First-principles data

## SrGa2Te4(010) (Cccm)/gallium germanium telluride (0001) (R-3m) interface
r2SCAN+rVV10 results
ideal work of separation: 0.251 J m⁻²
shortest film–substrate distance: 3.50 Å
interface dipole (ID): 0.0163 eV

## cadmium telluride (110) (F-43m)/copper gallium diselenide (110) (I-42d)
r2SCAN+rVV10 with HSE06 band edges results
valence band lineup (CdTe measured from CuGaSe2): -0.239 eV
conduction band lineup (CdTe measured from CuGaSe2): -0.311 eV

## amorphous Al0.7Ga0.3O1.5 on GaN
r²SCAN results
remark: a learned potential made the glass
volumetric mass density of the gate dielectric: 3.42 g/cm³
optical permittivity of the dielectric: 2.77

## germanium monosulfide (100) (Pnma)/RbSmO2(10-11) (R-3m) interface, coincidence cell 2
r2SCAN+rVV10 results
ideal work of separation: 0.488 J m⁻²
shortest film–substrate distance: 1.81 Å
interface dipole (ID): 2.72 eV